[DFT-PBE] tetragonal MoPdGe in P4/nmm: density = 9.405 g/cm³, mean distance to the nearest neighbour = 2.609 Å, lattice constant a = 3.798 Å, lattice constant c = 6.732 Å, mean distance from the Mo site to its 12 nearest neighbours = 2.773 Å
[DFT-PBEsol] rhombohedral BiRuO3 in R3m: density = 9.478 g/cm³, mean distance to the nearest neighbour = 2.047 Å, lattice constant a = 5.738 Å, lattice constant c = 6.600 Å, mean distance from the Ru site to its 6 nearest neighbours = 2.011 Å
[r2SCAN+rVV10] tetragonal ZnGeSe2 in P4mm: density = 5.192 g/cm³, mean distance to the nearest neighbour = 2.543 Å, lattice constant a = 4.913 Å, lattice constant c = 3.922 Å, mean distance from the Zn site to its 4 nearest neighbours = 2.480 Å
[DFT-PBE] W in Fm-3m: density = 18.52 g/cm³, mean distance to the nearest neighbour = 2.857 Å, lattice constant a = 4.040 Å, mean distance from the W site to its 12 nearest neighbours = 2.857 Å; vs measured: W (bcc, Im-3m): density = 19.3 g/cm³ (wire); W (γ (fcc, A1), Fm-3m): a = 4.13 Å (film, 298 K)